DFT results

formula, symmetry, method, remark, result, measured
hexagonal intermetallic BaPd5, P6/mmm, DFT-PBE, -, volume per atom 20 Å3/atom, -
Na2TlIn, F-43m, PET-OMat-S (machine-learned potential), -, volume per atom 27 Å3/atom, -
tetragonal Pb2NbZrO6 (lead niobium zirconium oxide), P4/mmm, DFT (LDA), -, electronic density of states near the Fermi level (within about 0.2 eV) 0.364 states/eV per atom, -
tetragonal intermetallic MnFe3Ni12, P4/mmm, MEAM (force field), -, volume per atom 11 Å3/atom, -
Cd5SeTe4, R3m, DFT (LDA), -, heat of formation -0.3 eV/atom, -
cubic ZrSn3C4 (zirconium tin carbide), P-43m, RPBE, -, harmonic mean of the directional hole effective masses 0.725 m_e, -
rhombohedral CdSnO3 (cadmium tin oxide), R32, DFT-PBEsol, -, unit-cell parameter a 5.581 Å; c-axis length 14.42 Å; density 7.151 g/cm^3; avg. NN distance rNN 2.115 Å; d_min(O–first shell) 2.071 Å; longest O–X distance (X = first-shell neighbor) 2.196 Å, "CdSnO3 (perovskite type, Pnma): density = 7.615 g/cm³ (X-ray cell volume)"
tetragonal Cr2HF, P-4m2, DFT-PBE, not the ground state, volume per atom 11 Å3/atom, -